Calculated properties

Formula & Case & Method & Remark & Result \\
\hline
one Cs atom on free-standing monolayer h-BN with a four-atom hole (one N and its three neighbours) whose 6 rim atoms each carry one H & - & r2SCAN+rVV10 & this method missed its lab check & E$_{bind}$ at the most favourable binding site, free-atom reference, positive when bound 0.36 eV; E$_{TS}$ (through-sheet penetration, free atom = 0) 2.31 eV; E$_f$ at the lowest-energy site (μ_Cs = bulk Cs) 0.41 eV; formation energy of the pass-through transition state, referenced to bulk Cs 3.09 eV; relative energy of the deepest site (zero: adatom on pristine sheet) -0.08 eV; E$_{TS}$ for penetration vs. adatom on the pristine sheet 2.59 eV \\
hydroxylated anatase TiO2(001), with 4.7 terminal OH per nm² & Hf atom (bonded to 4 I, and to 2 O of the surface) of intact adsorbed HfI4, coverage 0.78 per nm² & PBEsol ΔSCF on r2SCAN+rVV10 geometries & its lab check passed, but had no case like this; the real surface's full reconstruction is left out; its calibration, in a metal, may not carry over; less sure for a transition metal in a compound & BE(Hf 4f7/2) relative to E$_{vac}$ of the surface prior to adsorption (single-line experimental calibration) 21.95 eV \\